Computed values

With PBEsol, we obtain for Ni substituting for Pd (10-fold site) in ScPdSn (P-62c) (1 in 12) a DOS near EF (about ±0.4 eV) of 0.405 states/eV per atom.

Calculations on Cu substituting for Zn (site 1 of 2) in Zn2SnSiAs4 (I-4) (1 in 8) with r2SCAN (remark: doubtful) yield a substitution energy of 1.01 eV.

With PBEsol, we obtain for Rb2TiBrCl5 (I4mm) (remark: doubtful) an electron effective mass of 2.08 m_0.

Calculations on a (001)-oriented FePd5Cu6 surface (Immm) (17.2 Å film) with GAM yield a magnetic moment per atom of 0.32 Bohr magnetons per atom.

Calculations on a neutral Si vacancy (4-fold site) in Si6C5Ge (C222) (48-atom cell, from the pure elements) with PBEsol (remark: doubtful: the cell isn't fully relaxed) yield a formation energy E_f of 6.02 eV.

With r2SCAN, we obtain for a (100)-oriented YIrPtSi2 surface (P4/nmm) (6.1 Å film) a DOS near EF (about ±0.2 eV) of 0.769 states/eV per atom.

Calculations on Ti3Pt2PdZn2Al (Amm2) with HSE06 yield a calculated band-gap energy of 0.00 eV.

Calculations on the (100) surface of Sc2Ru3Al (Cmmm) (10.8 Å film) with r2SCAN yield an average nearest-neighbor distance of 2.654 angstrom, a film thickness measured between the outermost atomic centers of 8.804 angstrom and a closest atom–atom distance of 2.616 angstrom.

Calculations on a neutral vacant Pd site (site 5 of 5) in TiPd12Sn3 (P4/mmm) (32-atom cell, from the pure elements) with SevenNet-0 (machine-learned potential) yield a formation energy E_f of 0.84 eV.

With r2SCAN, we obtain for ordered Zr1.75Ti0.25Si (Amm2) an average distance d_avg from Ti to the 15 nearest atoms of 3.173 angstrom.

Calculations on a neutral Se antisite on the Hg site in HgGaAlS3Se (P1) (35-atom cell) with DD-RSH-CAM yield a calculated largest spacing between adjacent energy levels near the Fermi level of 2.676 eV and a calculated HOMO-LUMO gap of 2.676 eV.

With MS-PBEl, we obtain for NbWMo2 (F-43m) a DOS near EF (about ±0.2 eV) of 0.435 states/eV per atom and an average Fermi velocity of 7.354 10⁵ m/s.

Calculations on a sheet of Sn2SSe (Pmc21) (4 layers) with rev-vdW-DF2 yield a calculated minimum direct band gap of 0.854 eV.

Calculations on a neutral vacant Hf site in HfZr2TiN4 (C2/m) (32-atom cell) with HISS yield a DOS near EF (about ±0.4 eV) of 0.195 states/eV per atom.

Calculations on a (100)-oriented YNi2Al2 surface (I4/mmm) (5.9 Å film) with HSE12s+SOC (remark: doubtful: it includes the strain energy of another functional's geometry) yield a surface formation energy of 1.55 J/m^2.

With PBEsol, we obtain for Ni substituting for In in wurtzite InP (P63mc) (1 in 18) (remark: doubtful) a net spin magnetisation per cell of 0.999 Bohr magnetons and a largest atomic spin magnetic moment of 0.409 Bohr magnetons.

With OFR2, we obtain for Ba3Sr2Pd (Immm) (remark: doubtful: it includes the strain energy of another functional's geometry) a formation energy of -0.20 eV per atom.

Calculations on a neutral Mg interstitial in Rb2MgZnF6 (P4/mmm) (30-atom cell) with HSE12s yield a calculated largest spacing between adjacent energy levels near the Fermi level of 4.968 eV and a calculated HOMO-LUMO gap of 4.968 eV.

Calculations on Ce substituting for Ti in rock-salt TiC (Fm-3m) (1 in 16) with PBEsol yield a DOS near EF (about ±0.4 eV) of 0.203 states/eV per atom.

Calculations on Sc substituting for Cu in CuInTe2 (I-42d) (1 in 8) with mBEEF (remark: doubtful: the moment doesn't fit the electron count, so bands are partly filled on this k-mesh) yield a calculated largest spacing between adjacent energy levels near the Fermi level of 0.270 eV and a calculated HOMO-LUMO gap of 0.000 eV. When CuInTe2 (chalcopyrite, I-42d) is measured, the band gap is 0.94 eV (single crystal, 1.1e+17 carriers per cm³, 300 K, p-type, as-grown with slight In excess, optical absorption).

Calculations on CaPdNiP2 (I-4m2) with MACE-MPA-0 (machine-learned potential) (remark: without LO-TO splitting) yield a top zone-centre optical mode of 370 1/cm.

With r2SCAN, we obtain for Hf4NbC4 (I4/m) a unit-cell parameter a of 7.263 angstrom and a c lattice constant of 4.624 angstrom.

With r2SCAN, we obtain for a neutral vacant Sn site (site 1 of 2) in SnSi5 (P3m1) (36-atom cell) a mean radial shift ⟨Δr⟩ of the defect's first neighbours (negative if inward) of -0.651 angstrom and a displacement d_max of the most displaced host atom of 0.706 angstrom.

Calculations on Bi substituting for Pb in SrPbSe2 (P4/mmm) (1 in 8) with LDA (remark: doubtful) yield a net spin magnetisation per cell of 0.249 Bohr magnetons and a largest atomic spin magnetic moment of 0.063 Bohr magnetons.

With HSEsol, we obtain for InGeBr3 (R-3) a calculated minimum direct band gap of 2.139 eV.

With rev-vdW-DF2, we obtain for a neutral vacant Mo site (site 1 of 2) in Ta2Mo2Se5Te3 (P1) (24-atom cell, from the pure elements) a formation energy E_f of 3.50 eV.

Calculations on a (110)-oriented K2Pd2CoS4 surface (Fmmm) (5.3 Å film) with HSE06 yield a magnetic moment per atom of 0.33 Bohr magnetons per atom.

Calculations on Cu-site Ag (site 1 of 4) in Ni3Cu4 (R3m) (25% Ag) with r2SCAN+rVV10 yield a DOS near EF (about ±0.4 eV) of 0.708 states/eV per atom, a spin polarisation of the electronic states near the Fermi level of -54.06 %, a net spin magnetisation per cell of 1.851 Bohr magnetons and a largest atomic spin magnetic moment of 0.800 Bohr magnetons.

Calculations on a nanosheet of Ti2VSn2S10 (C2/m) (1 layer) with r2SCAN yield a magnetic moment per atom of 0.07 Bohr magnetons per atom.

With OFR2, we obtain for Se-site Bi (site 3 of 4) in MgCd5Se4Te2 (P3m1) (1 in 12) (remark: doubtful: it includes the strain energy of another functional's geometry) a substitution energy of 2.55 eV.

With r2SCAN, we obtain for Zr-site Pt in rock salt ZrN (Fm-3m) (1 in 27) a DOS near EF (about ±0.4 eV) of 0.281 states/eV per atom.

Calculations on O-site N (next to 2 Mo) in MoO3 (Pnna) (1 in 24) with PBEsol yield a net spin magnetisation per cell of 1 Bohr magnetons and a largest atomic spin magnetic moment of 0.525 Bohr magnetons.